Simulation summary

[HSE06 (relaxed in HSE06) + transition-state theory with r2SCAN prefactors] hydrogen interstitial defect in amorphous In-Ga-Zn oxide of metal composition In:Ga:Zn = 5:1:3, 168-atom sample no. 4 (remark: a learned potential made the glass; the activation energy is too high, to judge by measurements): log₁₀ Dq (cm² s⁻¹), q = +1, at 100 °C = -16.9, log₁₀ Dq (cm² s⁻¹), q = +1, at 200 °C = -14.0, log₁₀ Dq (cm² s⁻¹), q = +1, at 300 °C = -12.1, log₁₀ Dq (cm² s⁻¹), q = +1, at 400 °C = -10.8
[r2SCAN + transition-state theory] H interstitial in amorphous In-Ga-Sn-Zn-O with atomic ratio In:Ga:Sn:Zn = 2:1:1:2, 145-atom sample no. 1 (remark: a learned potential made the glass; the activation energy is too high, to judge by measurements on In-Ga-Zn oxides): log₁₀ Dq (cm² s⁻¹), q = +1, at 100 °C = -18.3, log₁₀ Dq (cm² s⁻¹), q = +1, at 200 °C = -14.7, log₁₀ Dq (cm² s⁻¹), q = +1, at 300 °C = -12.4, log₁₀ Dq (cm² s⁻¹), q = +1, at 400 °C = -10.8
[HISS + transition-state theory with r2SCAN prefactors] hydrogen interstitial (H_i) in amorphous In-Zn oxide with In:Zn = 1:2, mean over samples (remark: a learned potential made the glass; the activation energy is too high, to judge by measurements): log₁₀ Dq (cm² s⁻¹), q = +1, at 100 °C = -17.9, log₁₀ Dq (cm² s⁻¹), q = +1, at 200 °C = -14.3, log₁₀ Dq (cm² s⁻¹), q = +1, at 300 °C = -11.9, log₁₀ Dq (cm² s⁻¹), q = +1, at 400 °C = -10.3
[DD-PBE0 + transition-state theory with r2SCAN prefactors] hydrogen interstitial (H_i) in a-InGaZnO4 quenched at a rate of 270 K/ps, 168-atom sample no. 5 (remark: a learned potential made the glass; the activation energy is too high, to judge by measurements): log D (base 10, D in cm²/s) at 100 °C with EF pinned at the CBM and trapping in the -1 charge state = -25.1, log D (base 10, D in cm²/s) at 200 °C with EF pinned at the CBM and trapping in the -1 charge state = -19.9, log D (base 10, D in cm²/s) at 300 °C with EF pinned at the CBM and trapping in the -1 charge state = -16.5, log D (base 10, D in cm²/s) at 400 °C with EF pinned at the CBM and trapping in the -1 charge state = -14.0
[HSE06 + transition-state theory with r2SCAN prefactors] hydrogen interstitial (H_i) in amorphous Sn-Zn oxide with Sn:Zn = 1:1, 155-atom sample no. 6 (remark: a learned potential made the glass; the activation energy is too high, to judge by measurements on In-Ga-Zn oxides): log₁₀ Dq (cm² s⁻¹), q = +1, at 100 °C = -16.5, log₁₀ Dq (cm² s⁻¹), q = +1, at 200 °C = -13.2, log₁₀ Dq (cm² s⁻¹), q = +1, at 300 °C = -11.1, log₁₀ Dq (cm² s⁻¹), q = +1, at 400 °C = -9.7
[DD-PBE0 + transition-state theory with r2SCAN prefactors] hydrogen interstitial defect in amorphous In-Ga-Zn oxide of metal composition In:Ga:Zn = 1:3:6, 154-atom sample no. 7 (remark: a learned potential made the glass; the activation energy is too high, to judge by measurements): log₁₀ Dq (cm² s⁻¹), q = +1, at 100 °C = -15.9, log₁₀ Dq (cm² s⁻¹), q = +1, at 200 °C = -12.8, log₁₀ Dq (cm² s⁻¹), q = +1, at 300 °C = -10.8, log₁₀ Dq (cm² s⁻¹), q = +1, at 400 °C = -9.4
[HSE06 (relaxed in HSE06) + transition-state theory with r2SCAN prefactors] hydrogen interstitial defect in amorphous In-Ga-Mg oxide of metal composition In:Ga:Mg = 1:1:1, 154-atom sample no. 4 (remark: a learned potential made the glass; the activation energy is too high, to judge by measurements on In-Ga-Zn oxides): log D (base 10, D in cm²/s) at 100 °C with EF pinned at the CBM and trapping in the -1 charge state = -19.8, log D (base 10, D in cm²/s) at 200 °C with EF pinned at the CBM and trapping in the -1 charge state = -15.7, log D (base 10, D in cm²/s) at 300 °C with EF pinned at the CBM and trapping in the -1 charge state = -13.1, log D (base 10, D in cm²/s) at 400 °C with EF pinned at the CBM and trapping in the -1 charge state = -11.2
[HSE06 (relaxed in HSE06) + transition-state theory with r2SCAN prefactors] hydrogen interstitial (H_i) in amorphous In-W oxide with In:W = 14:1, mean over samples (remark: a learned potential made the glass; the activation energy is too high, to judge by measurements on In-Ga-Zn oxides): log₁₀ Dq (cm² s⁻¹), q = +1, at 100 °C = -18.1, log₁₀ Dq (cm² s⁻¹), q = +1, at 200 °C = -14.7, log₁₀ Dq (cm² s⁻¹), q = +1, at 300 °C = -12.4, log₁₀ Dq (cm² s⁻¹), q = +1, at 400 °C = -10.8
[r2SCAN + transition-state theory] hydrogen interstitial (H_i) in amorphous In-Zn oxide with In:Zn = 5:1, 174-atom sample no. 3 (remark: a learned potential made the glass; the activation energy is too high, to judge by measurements; corrected for the glass's own relaxation): log D (base 10, D in cm²/s) at 400 °C with EF pinned at the CBM and trapping in the -1 charge state = -9.3
[HSE06 (relaxed in HSE06) + transition-state theory with r2SCAN prefactors] oxygen vacancy in amorphous In–Ga–Zn–O (In:Ga:Zn = 10:1:1), 177-atom sample no. 5 (remark: a learned potential made the glass; not checked against measurements): log₁₀ Dq (cm² s⁻¹), q = +2, at 100 °C = -19.5, log₁₀ Dq (cm² s⁻¹), q = +2, at 200 °C = -16.0
[HISS + transition-state theory with r2SCAN prefactors] hydrogen interstitial (H_i) in amorphous In-Si oxide with In:Si = 14:1, mean over samples (remark: a learned potential made the glass; the activation energy is too high, to judge by measurements on In-Ga-Zn oxides): log D (base 10, D in cm²/s) at 100 °C with EF pinned at the CBM and trapping in the -1 charge state = -18.8, log D (base 10, D in cm²/s) at 200 °C with EF pinned at the CBM and trapping in the -1 charge state = -15.1, log D (base 10, D in cm²/s) at 300 °C with EF pinned at the CBM and trapping in the -1 charge state = -12.7, log D (base 10, D in cm²/s) at 400 °C with EF pinned at the CBM and trapping in the -1 charge state = -11.0
[HSE06 + transition-state theory with r2SCAN prefactors] interstitial H in amorphous In-Sn-Zn oxide (In:Sn:Zn = 3:1:2), 145-atom sample no. 2 (remark: a learned potential made the glass; the activation energy is too high, to judge by measurements on In-Ga-Zn oxides): log₁₀ Dq (cm² s⁻¹), q = +1, at 100 °C = -15.1, log₁₀ Dq (cm² s⁻¹), q = +1, at 200 °C = -12.4, log₁₀ Dq (cm² s⁻¹), q = +1, at 300 °C = -10.6, log₁₀ Dq (cm² s⁻¹), q = +1, at 400 °C = -9.4
[DD-PBE0 + transition-state theory with r2SCAN prefactors] hydrogen interstitial defect in amorphous In-Sn-Zn oxide of metal composition In:Sn:Zn = 4:1:1, mean over samples (remark: a learned potential made the glass; the activation energy is too high, to judge by measurements on In-Ga-Zn oxides): log D (base 10, D in cm²/s) at 100 °C with EF pinned at the CBM and trapping in the -1 charge state = -17.6, log D (base 10, D in cm²/s) at 200 °C with EF pinned at the CBM and trapping in the -1 charge state = -14.1, log D (base 10, D in cm²/s) at 300 °C with EF pinned at the CBM and trapping in the -1 charge state = -11.8, log D (base 10, D in cm²/s) at 400 °C with EF pinned at the CBM and trapping in the -1 charge state = -10.3
[r2SCAN + transition-state theory] interstitial H in amorphous In-Sn oxide (In:Sn = 5:1), mean over samples (remark: a learned potential made the glass; the activation energy is too high, to judge by measurements on In-Ga-Zn oxides): log D (base 10, D in cm²/s) at 100 °C with EF pinned at the CBM and trapping in the -1 charge state = -19.3, log D (base 10, D in cm²/s) at 200 °C with EF pinned at the CBM and trapping in the -1 charge state = -15.6, log D (base 10, D in cm²/s) at 300 °C with EF pinned at the CBM and trapping in the -1 charge state = -13.1, log D (base 10, D in cm²/s) at 400 °C with EF pinned at the CBM and trapping in the -1 charge state = -11.4
[HSE06 + transition-state theory with r2SCAN prefactors] hydrogen interstitial defect in amorphous In-Ga-Zn oxide of metal composition In:Ga:Zn = 1:3:2, 168-atom sample no. 3 (remark: a learned potential made the glass; the activation energy is too high, to judge by measurements): log₁₀ Dq (cm² s⁻¹), q = +1, at 100 °C = -23.0, log₁₀ Dq (cm² s⁻¹), q = +1, at 200 °C = -18.7, log₁₀ Dq (cm² s⁻¹), q = +1, at 300 °C = -15.8, log₁₀ Dq (cm² s⁻¹), q = +1, at 400 °C = -13.7
[HSE06 + transition-state theory with r2SCAN prefactors] an O vacancy in amorphous In2O3, 180-atom sample no. 1 (remark: a learned potential made the glass; not checked against measurements; corrected for the glass's own relaxation; a lower path may be missing): log₁₀ Dq (cm² s⁻¹), q = +2, at 100 °C = -13.6